Calculated properties

Crystal; Symmetry; Theory; E_onset (direct absorption, α = 1/μm) [eV]; Computed E_onset − Eg [eV]; E_onset (direct absorption, α = 10/μm) [eV]; Direct absorption coefficient at 589 nm [per μm]; Ideal solar cell efficiency for a 0.5 μm thick absorber with direct absorption only [%]
SrMgCl₄; I4₁/a; r2SCAN+rVV10 shifted to the HSE06 gap; 6.75; 0.04; 7.51; 0.00; 0.0
C₁₆H₁₅NO₃; P-1; r2SCAN+rVV10 shifted to the HSE06 gap; 3.29; 0.00; 3.31; 0.00; 1.2
Rb3Tl2Cl3F2; I4/mmm; r2SCAN+rVV10 shifted to the HSE06 gap; 5.05; 0.23; 5.07; 0.00; 0.0
CsLiZrBr6; P-31c; r2SCAN+rVV10 shifted to the HSE06 gap; 4.11; 0.01; 4.19; 0.00; 0.0
Zr₂ON₂; P1; r2SCAN shifted to the HSE06 gap; 3.34; 0.54; 3.91; 0.00; 2.7
C₂H₂₀CuLi₂N₆O₂₂P₆; P-1; r2SCAN+rVV10 shifted to the HSE06 gap; 5.95; 1.83; 6.84; 0.00; 0.0
C10H28Cl4P4Si; P-1; r2SCAN+rVV10 shifted to the HSE06 gap; 4.71; 0.18; 5.74; 0.00; 0.0
LuBi(BO₃)₂; R-3; r2SCAN shifted to the HSE06 gap+SOC; 4.45; 0.12; 4.46; 0.00; 0.0
C₁₃H₈N₂O₅; P-1; r2SCAN+rVV10 shifted to the HSE06 gap; 3.79; 0.02; 4.26; 0.00; 0.3
RbBa₂Cl₅; Immm; r2SCAN+rVV10 shifted to the HSE06 gap; 6.04; 0.28; 7.03; 0.00; 0.0
AlPO4; C2; r2SCAN shifted to the HSE06 gap; 8.97; 1.54; 9.53; 0.00; 0.0
KAuI2; R-3m; r2SCAN shifted to the HSE06 gap+SOC; 4.31; 0.63; 4.74; 0.00; 0.0
C₃₉H₃₁NO₄S; P1; r2SCAN+rVV10 shifted to the HSE06 gap; 3.28; 0.01; 3.28; 0.00; 1.4
CaMgCo2F8; Cmmm; r2SCAN+U shifted to the HSE06 gap; 7.18; 2.04; 7.49; 0.00; 0.0
Pd(SO₄)₂; C2/m; r2SCAN+rVV10 shifted to the HSE06 gap; 3.14; 0.32; 3.21; 0.00; 2.8
Na₂CdHfO₄; P2/m; r2SCAN shifted to the HSE06 gap; 4.60; 0.74; 5.27; 0.00; 0.0